Calculated properties

DFT (r2SCAN) predicts that Mn5Si3-type Zr5Si3 [#193] has an average DOS within approximately ±0.4 eV of the Fermi level of 0.482 states/eV per atom.

DFT (PBEsol) gives the (100) surface of TaNbNi [Fddd] (5.0 Å film) an average DOS within approximately ±0.2 eV of the Fermi level of 1.279 states/eV per atom.

DFT (PBEsol) predicts that a substitutional Ru impurity at the Sn site in 2H-SnS2 [#164] (1 in 9) has a computed max. energy gap near E_F of 1.272 eV and a computed energy separation between the highest filled and lowest empty states of 0.000 eV. Experimentally, undoped SnS2 (berndtite, P-3m1) has a band gap of 2.1 eV.

EAM (force field) predicts that TiWAg3Al3 [Pmmm] has an atomic volume of 17.2 Å3/atom.

DFT (r2SCAN) predicts that a neutral Cu-on-As antisite (3-fold site) in Sr3Cu2Zn2As4 [P-3m1] (33-atom cell) has an average outward relaxation of the first-neighbor shell around the defect of -0.017 Å and a largest displacement magnitude among host-lattice atoms of 0.032 Å.

DFT (LDA) predicts that a (10-11) slab of CuAg4 [#166] (9.8 Å film) has a vacuum work function of 4.50 eV.

hybrid DFT (HSE06) gives a neutral La vacancy in CaLa2Bi9 [P4/mmm] (24-atom cell) an average DOS within approximately ±0.4 eV of the Fermi level of 0.520 states/eV per atom.

r²SCAN+SOC predicts that a (110) slab of La5CS4 [#87] (12.9 Å film) (remark: doubtful: it includes the strain energy of another functional's geometry) has a γ_surf of 0.84 J m-2.

DFT (LDA) predicts that AlCu2BS4 [#82] (remark: doubtful: it includes the strain energy of another functional's geometry) has a formation energy of -0.69 eV per atom.

DFT (r2SCAN) predicts that CoGaSn [Ima2] (remark: doubtful: the cell and its end members may not have kept one structure) has an enthalpy of mixing ΔH_mix from the I4/mcm end members CoSn2 and CoGa2 of 92.23 meV atom⁻¹.

DFT (r2SCAN) gives a substitutional vanadium impurity at the Ta site (site 2 of 2) in WNbTa2Si8 [#10] (1 in 8) an average DOS within approximately ±0.4 eV of the Fermi level of 0.234 states/eV per atom.

hybrid DFT (HSE06) gives a neutral Pt monovacancy in Pt2YMg [#225] (32-atom cell, from the pure elements) (remark: doubtful: it includes the strain energy of another functional's geometry) an energy of formation of 1.49 eV.

OFR2 predicts that a substitutional Mn impurity at the Ti site in tetragonal TiSrO3 (1 in 8) has a net spin magnetic moment per cell of 3 Bohr magnetons and a maximum spin magnetic moment on a single atom of 2.613 Bohr magnetons.

hybrid DFT (HSE06) gives a substitutional Bi impurity at the Te site in ordered PbSe0.75Te0.25 [#123] (1 in 4) a computed energy separation between the highest filled and lowest empty states of 0.000 eV.

DFT (r2SCAN) gives Al2WV3C2 [#156] an average DOS within approximately ±0.4 eV of the Fermi level of 0.551 states/eV per atom.

DFT (PBEsol) predicts that RuFe2Sc3Si3 [#38] has a net magnetization of 0.06 μ_B/atom.

DFT (PBEsol) predicts that SnAg3Sb [#11] has a mean Ag–neighbor distance (10 nearest neighbors) of 2.950 Å.

DFT (PBEsol) gives a (010) slab of Au2CoLa5 [#55] (18.6 Å film) an average DOS within approximately ±0.2 eV of the Fermi level of 1.047 states/eV per atom.

hybrid DFT (HSE06) gives Al3CuCo2 [#123] a computed electronic band gap of 0.00 eV.

DFT (r2SCAN) gives the (11-20) surface of Sc2SiS [R-3m] (7.4 Å film) an average DOS within approximately ±0.2 eV of the Fermi level of 0.368 states/eV per atom.

DFT (LDA) predicts that a (100) slab of Ga2Y2Mg [#127] (11.0 Å film) has an average DOS within approximately ±0.2 eV of the Fermi level of 0.840 states/eV per atom.

HISS gives a neutral Pd monovacancy (site 3 of 5) in AuPd14Zr [#123] (32-atom cell) an average DOS within approximately ±0.4 eV of the Fermi level of 0.739 states/eV per atom.

DFT (r2SCAN) gives a substitutional Cd impurity at the Y site in scheelite-type VYO4 (1 in 4) a cell length a of 5.029 Å, a lattice parameter c of 11.24 Å, a doped-site bond distance d_avg, averaged over the 8 nearest neighbours of 2.406 Å and a ΔV_atom/V_atom of 0.324 %.

DFT (r2SCAN) predicts that ordered Hf2In0.75Ga0.25C [#44] has an atomic volume of 17.2 Å3/atom.

HSE03 predicts that the (010) surface of NbFeGe [Pnma] (7.6 Å film) (remark: doubtful: it includes the strain energy of another functional's geometry) has a γ_surf of 0.63 J m-2.

DFT (r2SCAN) predicts that the (001) surface of Y2GaTe [Cmcm] (8.2 Å film) has a computed electronic band gap of 0.00 eV.

DFT (PBEsol) gives InGa2P2Sb [Cm] a softest optical mode frequency at q = 0 (negative if unstable) of 59.15 1/cm.

DFT (PBEsol) gives a substitutional Zr impurity at the Ta site in CoTa2 [#140] (1 in 16) a ΔE_sub of 0.24 eV.

optB88-vdW gives the (110) surface of Hg2SeTe [Pmn21] (12.0 Å film) (remark: doubtful: it includes the strain energy of another functional's geometry) a γ_surf of 0.49 J m-2.

DFT (r2SCAN) gives ordered Cd2Zr0.25Ti0.75O4 [#3] an atomic volume of 13.5 Å3/atom.

HSE12s gives a (010) slab of AlCs6Sb3 [#11] (9.7 Å film) an IP of 2.19 eV.

r²SCAN+rVV10 predicts that a substitutional Bi impurity at the Ge site in GeS2 [#137] (1 in 8) (remark: doubtful: it includes the strain energy of another functional's geometry) has a ΔE_sub of 1.74 eV.